DD-PBE0 on HSE06 geometries predicts that the chlorine–vacancy complex (Cl_O–V_O) in alpha-Al2O3 (charge 0, spin 1/2, about C1 symmetry, nucleus: O with 4 Al at 1.85 to 2.05 Å, 2.95 Å from the atom with the most spin) has a ¹⁷O A_iso of -39.0 MHz, a uniaxial hyperfine constant b of the oxygen-17 nucleus (A∥ = a + 2b) of -5.32 MHz, a ¹⁷O C_Q of 2.79 MHz and a ∫(ρ↑ − ρ↓) dV over the atom's Voronoi cell of 0.040 electrons.
DD-PBE0 on HSE06 geometries predicts that the carbon–tin complex (C_O–Sn_Si) in α-quartz SiO2 (P3_221) (charge +1, spin 1/2, about C1 symmetry, nucleus: O with 2 Si at 1.62 Å, 3.04 Å from the atom with the most spin) (remark: this charge is never the stable one) has a ¹⁷O A_iso of -8.60 MHz, a uniaxial hyperfine constant b of the oxygen-17 nucleus (A∥ = a + 2b) of -1.03 MHz, a ¹⁷O C_Q of -6.26 MHz and a ∫(ρ↑ − ρ↓) dV over the atom's Voronoi cell of 0.005 electrons.
PBEsol on HSE06 geometries gives nickel incorporated on the hafnium sublattice (Ni_Hf) in monoclinic HfO2 (P2_1/c) (charge -1, spin 1/2, about C1 symmetry, nucleus: O with 2 Hf at 2.01 to 2.08 Å and 1 Ni at 2.14 Å, 2.14 Å from the atom with the most spin) (remark: the ground state is unsure) a ¹⁷O A_iso of -58.2 MHz, a uniaxial hyperfine constant b of the oxygen-17 nucleus (A∥ = a + 2b) of -16.2 MHz, a ¹⁷O C_Q of -2.92 MHz and a ∫(ρ↑ − ρ↓) dV over the atom's Voronoi cell of 0.104 electrons.
PBEsol on HSE06 geometries predicts that the nitrogen–nitrogen complex (N_O–N_O) in c-In2O3 (charge +1, spin 1/2, about C2 symmetry, nucleus: O with 4 In at 2.13 to 2.24 Å, 2.77 Å from the atom with the most spin, mean of 2 alike) has a ¹⁷O A_iso of -15.4 MHz, a uniaxial hyperfine constant b of the oxygen-17 nucleus (A∥ = a + 2b) of -4.83 MHz, a ¹⁷O C_Q of 1.73 MHz and a ∫(ρ↑ − ρ↓) dV over the atom's Voronoi cell of 0.031 electrons.
DD-PBE0 on HSE06 geometries gives carbon incorporated on the oxygen sublattice (C_O) in ordered Hf0.5Zr0.5O2 (Pc) (polar orthorhombic phase, Hf and Zr in alternate (001) planes, charge +1, spin 1/2, on the O site with 2 Hf and 2 Zr at a mean 2.19 Å, about C1 symmetry, nucleus: O with 1 C at 1.43 Å, 2 Zr at 2.14 to 2.17 Å and 2 Hf at 2.72 to 2.75 Å, 1.43 Å from the atom with the most spin) (remark: this charge is never the stable one) a ¹⁷O A_iso of -11.4 MHz, a uniaxial hyperfine constant b of the oxygen-17 nucleus (A∥ = a + 2b) of -19.3 MHz, a ¹⁷O C_Q of -7.70 MHz and a ∫(ρ↑ − ρ↓) dV over the atom's Voronoi cell of 0.109 electrons.